Calculated properties

wurtzite AlN with Mg on an Al site and O on an N site, paired, at the 180° domain wall on (101̄0), zigzag 180° wall of IDB* type, supercell charge 0, defect coordinates (0.333, 0.667, 0), (-0.333, 0.333, 0) in the cell of the non-polar parent, A = 185 Å² per defect | LDA on r2SCAN+rVV10 geometries (remark: not checked against measurements) | energy of attraction between the defect and the domain wall (negative if they repel) 0.221 eV | absolute domain-to-domain energy difference of the defect 0.000 eV
SiH₃CH₃* → CH₃* + SiH₃* on the (100) face of CoSi, Co/Si-terminated, with 3.4 CH₂CHCH₂ nm⁻² preadsorbed, supercell area of 1.17 nm² | RPBE//rev-vdW-DF2 (remark: the layer rearranges into a higher form than its reference, and a lower one may exist; the clean surface's value is doubtful) | difference in gas-referenced transition-state energy between the covered and clean surfaces (covered − clean) 1.47 eV
amorphous In-Ga-Zn-O (In:Ga:Zn = 5:1:3), O atom (bonded to 2 In and 2 Zn; 3.97 Å from the defect) at an O vacancy (charge +2; the missing O was bonded to 3 In and 1 Zn; nearest metals Zn at 2.1 Å, In at 2.5 Å, In at 2.6 Å, In at 2.8 Å and Zn at 3.1 Å) | r²SCAN (remark: not checked against measurements; a learned potential made the glass; includes a lasting rearrangement of the glass; without the cell's charged background, about 0.2 eV higher per unit of positive charge; with the core hole its sign may differ) | O 1s XPS binding energy shift (initial-state approximation) referenced to the mean of all O sites in the defect-free film 0.11 eV | ΔE_B(O 1s, initial state) with respect to the same site in the defect-free cell 0.04 eV
clean diamond(001)-2×1 slab, neutral N atom on C's site, 1.01 nm² supercell | r2SCAN+rVV10 (remark: a carrier lies partly on the slab's underside; a structure isn't fully relaxed; includes a rearrangement of the surface; its electronic state is in doubt; the reference's carrier lies at the surface, so it depends on that one's depth) | Bader charge of the N atom (in the third atomic layer (under a dimer row)) -1.05 e
melt-quenched amorphous InGaZnO₄ (quench rate 3 K/ps), Ga atom (bonded to 4 O; 3.42 Å from the defect) at an O vacancy (charge 0; the missing O was bonded to 2 In and 2 Zn; nearest metals In at 1.9 Å, In at 1.9 Å, Zn at 2.2 Å, Zn at 2.3 Å and Ga at 3.4 Å) | r²SCAN (remark: not checked against measurements; a learned potential made the glass; with the core hole its sign may differ) | Ga 1s XPS binding energy shift (initial-state approximation) referenced to the mean of all Ga sites in the defect-free film 0.13 eV | ΔE_B(Ga 1s, initial state) with respect to the same site in the defect-free cell 0.22 eV
SiO₂/Si(001), Si dangling bond (backed by three Si, a centre of the Pb family) near the interface, 0.9 Å into the Si from interface 1, total charge 0, reaction: Si-F + H2O → Si-OH + HF | HISS (remark: one path at one site in one model; the reactants have a lower arrangement; not checked against measurements) | ΔE‡ (forward) 0.98 eV
amorphous In-Ga-Zn-O (In:Ga:Zn = 1:3:6), Zn atom (bonded to 4 O; 2.71 Å from the defect) at an O vacancy (charge +2; the missing O was bonded to 1 Ga and 2 Zn; nearest metals Zn at 1.8 Å, Ga at 2.4 Å, Zn at 2.5 Å, Zn at 2.7 Å and Ga at 2.8 Å) | HSE06 on r2SCAN geometries (remark: such values missed their lab check; a learned potential made the glass; includes a lasting rearrangement of the glass) | nuclear quadrupole coupling constant C_Q of ⁶⁷Zn 38.3 MHz
ZnSnO₃ (amorphous), reaction Zn-O + NH3 → Zn-NH2 + H-O of one molecule with one Zn-O bond, single representative site, bond length 2.1 Å, nearest neighbors 6 O for the attacked Zn and 3 Zn and 1 Sn for the leaving O, whose other bonds lie at 89°, 107° and 148° to the breaking bond | rev-vdW-DF2 on r2SCAN+rVV10 geometries (remark: the same calculation in r2SCAN+rVV10 missed its lab check on reaction energies; a learned potential made the glass; other bonds change too; the search is unsure in glasses with a metal; the energy may include a settling of the glass) | ΔE_rxn (vs. free molecule + empty glass, negative = favourable) 1.82 eV
gaseous Mo(NtBu)F, name: (tert-butylimido)fluoromolybdenum | CCSD(T)//ωB97X-D3(BJ) (remark: not checked against measurements) | adiabatic ionisation potential (AIP) 7.58 eV | vertical EA 1.08 eV | adiabatic electron affinity 1.19 eV | vertical detachment energy (VDE) of the anion 1.18 eV
NiSi₂ (Fm3̄m, cubic), potassium replacing nickel (K_Ni) | optB86b-vdW on r2SCAN geometries (remark: not checked against measurements) | heat of solution of potassium (references: bulk K and bulk Ni) 7.64 eV
diamond cubic Si (Fd-3m), Al on Si's site next to interstitial O, net spin 1 μB at charge 0 and 0 μB at charge -1 | HISS + one-dimensional multiphonon theory with HSE06 coupling (remark: one charge is never the lowest (negative U); from an extrapolated curve; other routes probably dominate; such values missed their lab check badly, and real capture can be far faster) | electron capture cross-section σ_n at room temperature via direct multiphonon emission, defect charge q = 0 before capture 1.1e-19 cm²
p(2×2) buckled-dimer model of the bare Si₀.₅Ge₀.₅(100) surface, one impact of a neutral 50 eV Ar atom, incident at 55° from the normal, on a line that passes 0.66 Å from Si 3.0 Å below the top and 1.91 Å from Si 1.8 Å below the top, slab at 0 K, at the moment of the greatest force on the projectile | r2SCAN molecular dynamics (remark: one trajectory, not a mean) | instantaneous force on the projectile 32.3 eV/Å | separation between the projectile and its nearest Si neighbour 1.55 angstrom | projectile depth d below the host's uppermost atom (d < 0 above it) 1.65 angstrom | projectile KE 28.68 eV
the product complex of the gas-phase silylation Ru(Me-amd)2(CO)2 + SiH2Cl2 → Ru(Me-amd)(SiHCl2)(CO)2 + HMe-amd, singlet; HMe-amd: N,N'-dimethylacetamidine, Me-amd: N,N'-dimethylacetamidinate | ωB97M-V//ωB97X-D3(BJ) (remark: not checked against measurements) | enthalpy at 298 K with respect to the infinitely separated reactants -144.1 kJ/mol
hydroxylated monoclinic HfO₂(001) surface (7.6 bridging OH/nm²), reacted ClF3 (split into ClF2 (on Hf and O) and F (on Hf)), 0.95 nm⁻² coverage | r2SCAN on r2SCAN+rVV10 geometries (remark: other products may be lower) | E_vac(with adsorbate) − E_vac(without adsorbate) -0.23 eV
splitting of Si(GeH₃)₃-GeH₃ (model cluster for SiGe) at its Si–Ge bond by the HF₂⁻ anion together with the NH₄⁺ cation in aqueous medium, reactants plus 3 explicit H2O, preformed etchant complex conc. 1 M, direct non-adduct route | ωB97M-V/SMD//B3LYP-D4 (remark: this method missed its lab check; the change with temperature is unreliable; ωB97M-V's barriers for Ge and SiGe are far above those from measured etch rates) | maximum Gibbs energy rise from the reactants or any minimum to a later transition state at 80 °C 119.1 kJ/mol | log10 of the pseudo-first-order Eyring rate constant per bond in s⁻¹ at 80 °C and 1 mol/L preassociated etchant -4.7
bare bixbyite In2O3(111), N atom (bonded to 2 C and Hf, and to In of the surface; one of 2 alike) of intact adsorbed Hf(NMe2)4, coverage 0.56 per nm² | PBEsol ΔSCF on r2SCAN+rVV10 geometries (remark: its lab check passed, but had no case like this) | N 1s BE (vs. E_vac of the adsorbate-free surface, one-point calibration to experiment) 403.85 eV